First-principles data

At the r2SCAN level, Ca2Pt2In3Sn in Cm shows a Pt 5d electron count per atom (filled states) of 9.1, an occupied Pt 5d band centre relative to E_F of -3.43 eV, an In 5s electron count per atom (filled states) of 1.2, an occupied In 5s band centre relative to E_F of -5.82 eV, an In 5p electron count per atom (filled states) of 2.4 and an occupied In 5p band centre relative to E_F of -2.98 eV.